Calculated properties

Compound	System	Theory	Remark	Result
a Ga vacancy near the interface of SiO2 on the polar faces of GaN	3.9 Å into the GaN from interface 2, the N face, (000-1), of GaN against SiO2, at a site bonded to 4 N	HISS	one site in one model; a metastable level in HSE06; the defect moves or rebonds away from this site; not converged with the cell's size; an unsure charge correction; the same calculation in HSE06 missed its lab check	thermodynamic charge-state transition energy (+3/+2) from the valence band top of GaN 1.46 eV
O interstitial near the Al₂O₃/GaN(0001) interface	0.1 Å into the amorphous Al2O3 from interface 2, the N face, (000-1), of GaN against Al2O3, bonded to 3 Al at charge 0, bonded to 3 Al at charge -2	TASK	one site in one model; a metastable level in HSE06; includes a wider rearrangement of the stack; the defect moves or rebonds away from this site; not converged with the cell's size; its depth differs with its charge; the same calculation in HSE06 missed its lab check	thermodynamic charge-state transition energy (0/-1) from the valence band top of GaN 1.00 eV; thermodynamic charge-state transition energy (-1/-2) from the valence band top of GaN 0.58 eV
N vacancy with added H and F near the interface of Si3N4 on the polar faces of GaN	Si₃N₄/GaN interface #1 (Ga-polar, (0001)), 1.2 Å on the amorphous Si₃N₄ side	HSE06	one site in one model; this method missed its lab check	thermodynamic charge-state transition energy (+3/+1) from the valence band top of GaN 1.44 eV